First-principles data

- orthorhombic Sn2ZnSb2 (space group P222): r2SCAN+rVV10 V/N 31.8 Å3/atom
- tetragonal MnGe(112) surface (space group P4/mmm): r2SCAN meta-GGA WF 4.22 eV
- triclinic RuAg4O5 (space group P-1): r2SCAN meta-GGA V/N 13.6 Å3/atom
- orthorhombic TiGeO2 (space group Pmmn): r2SCAN+U (remark: the magnetic order is undecided) total magnetic moment per atom 0.00 Bohr magnetons per atom
- monoclinic Pb3Se4 (space group C2): r2SCAN+rVV10 ΔHf -0.53 eV/atom
- Mn2GaGe (space group I4/mmm), double counting: fixed, kelvin: 600: r2SCAN+DMFT at 600 K with a fixed double counting DMFT magnetic-ion character of the band-edge states (lesser of the two edge values, 0 if there is no gap or a broad band defines it) 0.00 %
- chalcopyrite AlCuS2: r2SCAN meta-GGA ΔHf -0.97 eV/atom
- triclinic VBi2O4 (space group P1): r2SCAN+U+rVV10 (remark: the magnetic order is undecided) total magnetic moment per atom 0.01 Bohr magnetons per atom
- hexagonal HfAuBiTe4 (space group P63mc): r2SCAN+rVV10 total magnetic moment per atom 0.00 Bohr magnetons per atom
- full-Heusler AlTiMn2, double counting: fixed, bands: pbesol, kelvin: 600: PBEsol+DMFT at 600 K with a fixed double counting, paramagnetic DMFT-calculated electronic gap of the paramagnet 0.0 eV, DMFT mass enhancement 3.19, DMFT electronic specific heat coefficient per formula unit 53.7 mJ/(mol K²), long-lived local magnetic moment (DMFT) 1.62 μB, DMFT instantaneous local magnetic moment 2.48 μB
- tetragonal FeSiP (space group P4/nmm): r2SCAN meta-GGA (remark: the magnetic order is undecided) maximum local magnetic moment 1.05 μB, saturation magnetization 0.00 T, abs((N_↑ − N_↓)/(N_↑ + N_↓)) at EF 0.00 %, energy change from FM to the most stable non-FM ordering -3 meV per magnetic atom
- trigonal TiNiYS5 (space group P3): r2SCAN+rVV10 maximum local magnetic moment 0.55 μB, abs((N_↑ − N_↓)/(N_↑ + N_↓)) at EF 14 %
- monoclinic Ni3Ti2As4 (space group Pm): r2SCAN+rVV10 (remark: the magnetic order is undecided) maximum local magnetic moment 0.22 μB, saturation magnetization 0.01 T, abs((N_↑ − N_↓)/(N_↑ + N_↓)) at EF 6 %, energy change from FM to the most stable non-FM ordering 0.0 meV per magnetic atom
- Th2ScCPO2 (space group R3m): r2SCAN meta-GGA ΔHf -2.32 eV/atom
- CaCo3O6 (space group Cmcm), (010) surface: r2SCAN meta-GGA WF 5.67 eV
- PbHg2F6 (space group Cmce): an optimally tuned hybrid (PBE-based, with a spin-orbit correction) calculated band gap indirectness (E_dir − Eg) from the optimally tuned hybrid 0.00 eV